First-principles data

We ran LDA on Hf0.5Zr0.5O2:Si (9.38 cat%) in the monoclinic P21/c phase (zero stress, one Zr15Hf14Si3O64 special quasirandom structure (SQS)) (remark: not checked against measurements; the monoclinic phase is strongly distorted) and found that its computed Eg (counting any defect levels) is 3.9 eV. We ran ωB97X-D3(BJ) on the gas-phase abstraction Ru(EtCp)(dmpd) + OH → Ru(CH3C(CH2)CHC(CH2)CH2)(EtCp) + H2O (dmpd: 2,4-dimethylpentadienyl) and found that its reaction entropy change ΔS at 298 K and a pressure of 1 bar is 14.9 J/(mol K) and its ZPE contribution to the enthalpy of reaction is -3.0 kJ mol⁻¹. We ran RPBE//r2SCAN+rVV10 on initially bare AlN(10-10), after adsorbing 6.5 HF per nm² (0.93 nm² cell) and found that its vacuum level shift relative to the unmodified surface, referenced to the electrostatic potential deep in the slab is 2.23 eV. When the substitution equilibrium [Fe(H2O)6]³⁺ + F⁻ ⇄ [FeF(H2O)5]²⁺ + H2O in aqueous medium is calculated with ωB97M-V/SMD//B3LYP-D4 with no outer waters (remark: this method missed its lab check; the method's mean absolute error on like measurements is 8.1 log units), the base-10 logarithm of the binding constant K at 25 °C is 25.4 and the standard Gibbs energy of reaction (ΔrG°) at 25 °C is -145.1 kJ mol⁻¹. When I loss from SiH2I2* to form SiH2I* and I* on the Si-terminated (112) facet of tetragonal-phase MoSi2 already carrying 16.9 Si adatoms per nm² (periodic surface cell of 1.24 square nanometres) is calculated with RPBE//rev-vdW-DF2 (remark: the surface itself rearranges; the layer rearranges into a lower form than its reference; the layer has a lower arrangement that the search missed; counts from the reactant's rearranged layer), the reverse barrier referenced to the products adsorbed separately is 1.82 eV. When a Ga atom (with a share of the trapped electrons; neighbours O at 1.87, 1.94 and 2.11 Å; nearest metal Zn at 2.33 Å; 1.09 Å from the defect) at an O vacancy holding one H (charge -1; as H on metal; the missing O was bonded to 2 In and 1 Zn; nearest metals Ga at 1.1 Å, Zn at 1.8 Å, Zn at 2.0 Å, In at 3.3 Å and Zn at 3.4 Å) in amorphous In-Ga-Zn-O (In:Ga:Zn = 3:1:1) is calculated with LAK ΔSCF on r2SCAN geometries (remark: not checked against measurements; a learned potential made the glass; it may ionize in a larger cell; metals trap two of the electrons, and in HSE06 such forms are almost never as stable as charge +1; without the cell's charged background, about 0.2 eV higher per unit of positive charge), the EB(Ga 2p) − ⟨EB(Ga 2p, defect-free film)⟩ is -0.32 eV. We ran RPBE at r2SCAN's lattice on boron replacing magnesium paired with a hydrogen interstitial (B_Mg–H_i) in magnesium oxide (C3v-symmetric defect, net charge 0) and found that its B–H bond length at the defect is 1.142 Å. We ran rev-vdW-DF2 on *CH3NCH2 → *CH3NCH + *H on RuAl(100) (Al-terminated) (remark: not checked against measurements) and found that its reaction energy with each species adsorbed separately is 0.14 eV. We ran scalar-relativistic r2SCAN on an isolated pair of neutral Kr and La atoms (lowest electronic state found, spin-unrestricted) and found that its ⟨S**2⟩ at r = 1.4 Å is 3.76, its ⟨S**2⟩ at r = 1.5 Å is 3.76, its ⟨S**2⟩ at r = 1.6 Å is 3.76, its ⟨S**2⟩ at r = 1.8 Å is 0.76, its ⟨S**2⟩ at r = 2 Å is 0.77 and its ⟨S**2⟩ at r = 2.2 Å is 0.79. We ran G0W0@r2SCAN + r2SCAN relaxation energies on zirconium replacing silicon (Zr_Si) in alpha-silicon nitride (Wyckoff 6c, CN = 4 (N), d_avg = 1.74 Å) (remark: less sure for a partly filled d or f shell; a charge may not be stable; an unsure finite-size correction; the carriers may be the host's own; the host's gap may be too narrow; not converged with the cell's size; not checked against measurements) and found that its ε(3−/4−) − Ev is 6.18 eV. When an isolated pair of neutral H and I atoms (lowest electronic state found, classical scattering by the repulsive part of the potential, by centre-of-mass energy) is calculated with scalar-relativistic Hartree-Fock (remark: not checked against measurements), the momentum transfer cross-section σmt at a collision energy of 100 eV is 1.24 Å², the momentum transfer cross-section σmt at a collision energy of 300 eV is 0.572 Å², the momentum transfer cross-section σmt at a collision energy of 1000 eV is 0.211 Å² and the momentum transfer cross-section σmt at a collision energy of 3000 eV is 0.0682 Å². When the gas-phase dissociative electron attachment e⁻ + Se(OH)(OiPr) → Se(OH)⁻ + OiPr is calculated with B2GP-PLYP-D3(BJ)//ωB97X-D3(BJ) (remark: not checked against measurements), the 0 K thermochemical threshold energy is 0.82 eV. When SiPh(OMe)3 adsorbed on bare Mo(110) (molecular adsorbate, areal density 0.65 nm⁻²) is calculated with r2SCAN+rVV10, the distortion energy of the surface on adsorption is 0.32 eV, the molecular deformation energy on adsorption is 1.82 eV, the adsorbate-slab interaction energy, excluding deformation energies is -6.83 eV and the ΔEc,nl on adsorption (nonlocal dispersion term) is -1.19 eV. We ran transition-state theory on ωB97M-V//r2SCAN+rVV10 on the reaction [C4H9O3P]H* + Ru(EtCp)(dmpd) → [C4H9O3P]Ru(EtCp)* + Hdmpd (Ru(EtCp)(dmpd) = (2,4-dimethylpentadienyl)(ethylcyclopentadienyl)ruthenium) at a full inhibitor layer of butylphosphonic acid (bound by BuPO3H2 + OH* → PC4H10O3* + H2O; 3.4 per nm²), less one molecule per cell, on amorphous SiO2 with 4.1 OH/nm² (lateral cell area 1.45 nm², under 10 Pa of gas) (remark: not checked against measurements; one patch of a glass that a learned potential made; the slab has a lower form; with estimated vibrations) and found that its Arrhenius activation energy for product desorption into the gas phase at 250 °C is 1.65 eV and its log10 of the first-order rate constant for desorption of the gaseous product in s⁻¹ at 250 °C is 3.7. We ran scalar-relativistic LDA on a two-atom system of uncharged Mg and Ni in free space (lowest-energy state found, with respect to the isolated atoms) (remark: not checked against measurements) and found that its energy relative to the separated atoms at R = 0.15 Å is 11270.4 eV, its energy relative to the separated atoms at R = 0.2 Å is 6437.5 eV, its energy relative to the separated atoms at R = 0.25 Å is 4101.3 eV, its energy relative to the separated atoms at R = 0.3 Å is 2698.5 eV, its energy relative to the separated atoms at R = 0.35 Å is 1811.7 eV and its energy relative to the separated atoms at R = 0.4 Å is 1255.6 eV. We ran HSE on a titanium interstitial (Ti_i) in silicon (charge +2, spin 1, about C3v symmetry, nucleus: Si with 4 Si at 2.35 to 2.36 Å, 4.51 Å from the atom with the most spin, mean of 6 alike) (remark: the isotropic part lacks core polarization) and found that its A_iso(²⁹Si) is -3.19 MHz and its anisotropic ²⁹Si hyperfine constant b (A∥ = a + 2b) is -0.21 MHz. When the reaction HfCl4 → HfCl3* + Cl* at a full inhibitor layer of bis(dimethylamino)dimethylsilane (bound by SiMe2(NMe2)2 → SiC6H17N2* + ½ H2; 1.2 per nm²), less one molecule per cell, on bare Pt(111) surface (1.67 nm² periodic slab model) is calculated with optB88-vdW//r2SCAN+rVV10 (remark: not checked against measurements; an unconfirmed saddle), the ETS relative to the separated reactants is -1.74 eV, the reaction barrier from the adsorbed state is 0.35 eV and the transition-state destabilization by the inhibitor (positive if raised), inhibited minus uninhibited surface at their respective best sites is -0.51 eV. When a slab model of the orthorhombic Pca21 ZrO2 (001) surface (free-standing, 4 cation layers) (c-axis polarization, 27 Å² cell, 2 H2O added to each surface, 1 H⁺ relocated from the positively poled to the negatively poled surface) is calculated with r2SCAN+rVV10 (remark: not checked against measurements), the average metal–oxygen bond distance for O bonded to 3 cations at the negatively poled surface is 2.11 Å, the Bader charge averaged over O atoms bound to 3 cations on the face with negative polarization charge is -1.32 e, the average metal–oxygen bond distance for O bonded to 4 cations at the negatively poled surface is 2.20 Å, the Bader charge averaged over O atoms bound to 4 cations on the face with negative polarization charge is -1.35 e, the d_avg(OH–cation) for 1-coordinate OH at the negative polar surface is 2.16 Å and the mean net charge from Bader analysis of OH with 1 cation neighbour on the polarisation's negative face is -0.70 e. When CO2(a) → CO(a) + O(a) on IrAl(110)-Al/Ir is calculated with rev-vdW-DF2 (remark: this method missed its lab check), the activation energy from the adsorbed reactant is 0.22 eV and the TS energy vs. gas-phase reactant is -0.28 eV. We ran GGA-PBEsol on tungsten replacing aluminum (W_Al) in Al1 Mo3 [#223] (remark: not checked against measurements) and found that its relative formation energy of W (most stable site = 0) under extreme Mo-rich conditions, at which a native defect forms at no energy cost is 0.00 eV, its relative formation energy of W (most stable site = 0) under extreme Al-rich conditions, at which a native defect forms at no energy cost is 2.40 eV and its E_f − E_f,min for W sites at mid-range chemical potentials is 1.04 eV. We ran r2SCAN+rVV10//rev-vdW-DF2 on the reaction SiHF2* → SiF2* + H* on Ru/Si-terminated CsCl-type RuSi(110) (remark: the same calculation in rev-vdW-DF2 missed its lab check) and found that its activation energy from the adsorbed reactant is 0.59 eV. We ran r²SCAN on oxygen vacancy (V_O) close to the interface between amorphous Al2O3 and amorphous SiO2 (a-SiO2 side, 3.1 Å from interface 1, site with 2 Si nearest neighbors) (remark: one site in one model; a metastable level in HSE06; includes a wider rearrangement of the stack; the same calculation in HSE06 missed its lab check) and found that its +2/+1 trap level above the valence band edge of amorphous Al2O3 is 1.63 eV and its +1/0 trap level above the valence band edge of amorphous Al2O3 is 0.54 eV. When an O atom (neighbours Ga at 1.83 Å (which has 4 O), Zn at 1.91 Å (4 O), In at 2.16 Å (5 O); 2.75 Å from the defect) at an O vacancy holding two H (charge +1; as two H on metals; the missing O was bonded to 1 In, 1 Ga and 2 Zn; nearest metals Ga at 1.7 Å, Zn at 1.9 Å, Zn at 2.3 Å, In at 2.8 Å and Zn at 3.5 Å) in amorphous In-Ga-Zn-O (In:Ga:Zn = 1:3:2) is calculated with HSE06 on r2SCAN geometries (remark: a learned potential made the glass; this form is never the stable one in HSE06), the A_iso(¹⁷O) is -7.0 MHz, the oxygen-17 principal hyperfine parameter A of smallest magnitude is -3.4 MHz, the principal ¹⁷O hyperfine coupling constant of intermediate magnitude is -3.5 MHz and the ¹⁷O HFC tensor principal value of greatest magnitude is -14.2 MHz. We ran HSE06-D3(BJ) on r2SCAN+rVV10 geometries on rhombohedral-stacked bilayer BN (Ab Bc from bottom to top) (in-plane lattice strained +2% along both axes, site letters run upward, cations lowercase and anions uppercase) (remark: not checked against measurements) and found that its electrostatic potential difference (vacuum above minus vacuum below) is 121.0 mV. We ran HSE06-D3(BJ)//r2SCAN+rVV10 on the reaction GeH2(g) → GeH2* (addition to dangling bonds; the Ge atom bridges the two sites) at the two atoms of one dimer (bare Ge and bare Ge) on H/Si(001)-(2×1), H-covered everywhere but the reaction site (2.36 nm² simulation cell) (remark: not checked against measurements) and found that its reaction energy ΔE, separated reactants → product is -2.78 eV. When aqueous-phase Ge-O bond scission by HF in the SiGe oxide model cluster GeF3-OSiH3 (plus 3 explicit H2O, etchant conc. 1 M, proceeding associatively) is calculated with LC-ωPBE-D3(BJ)/SMD//B3LYP-D4 (remark: this method missed its lab check), the Gibbs energy of activation at 25 °C taken as the largest increase from the reactants or any preceding minimum is 41.5 kJ mol⁻¹ and the common logarithm of the transition-state theory (TST) rate per bond per second in 1 molar etchant at 25 °C is 5.5. We ran PBEsol ΔSCF on r2SCAN+rVV10 geometries on a Si atom (bonded to 4 C) of intact adsorbed SiMe4 on Ru(0001), with a quarter layer of O in hcp hollows (2×2) (coverage 0.99 per nm²) (remark: not checked against measurements; the hole is probably overscreened in this small cell) and found that its core-level Si 2p3/2 binding-energy shift (relative to Si bonded to 4 C in gaseous SiMe4, after adding the adsorbate-free surface's work function) is -0.49 eV. We ran DD-PBE0 on r2SCAN geometries on an extra Ru atom in OSG (SiCOH) with a CH3:Si ratio of 1:3 (q = -1 e, Fermi level in mid-gap, arithmetic mean over the global-minimum sites of the cells) (remark: not checked against measurements; the glass is a bond-switching model) and found that its solution energy relative to a free Ru atom is 1.90 eV. When an O atom (bonded to 4 In at 2.05 to 2.56 Å) in amorphous In-Ga-Zn oxide (In:Ga:Zn = 3:1:2) (defect-free, quenched sample 3) is calculated with r2SCAN with semicore states (remark: such values missed their lab check; a learned potential made the glass), the ¹⁷O NMR quadrupolar coupling parameter C_Q is -2.72 MHz. When OsO4 adsorbed on the hydroxylated α-Al2O3 (0001) surface (15.3 bridging OH nm⁻²) (molecular adsorbate, areal density 0.73 nm⁻²) is calculated with r2SCAN+rVV10, the net Bader charge of the adsorbate is -0.08 e and the ΔE_vac on adsorption is 0.28 eV. We ran a collision-limit estimate on ωB97M-V//PBE0-D3(BJ) on the gas-phase reaction [Zn(SiMe3)2]2 → 2 Zn(SiMe3)2 (remark: not checked against measurements; the dimer is a loose pair; at the collision or kT/h limit) and found that its upper-bound log10 k(p→∞) at 200 °C, with k in s⁻¹ is 13.0. We ran PBEsol ΔSCF on r2SCAN+rVV10 geometries on a C atom (bonded to 3 H and C; one of 3 alike) of gaseous triethoxyphosphine (P(OEt)3) (gas phase, single molecule) and found that its C 1s ionization potential (IP, relative to vacuum, aligned to one experimental line) is 290.69 eV and its XPS chemical shift of C 1s vs. C bonded to 4 H in CH4(g) is -0.15 eV.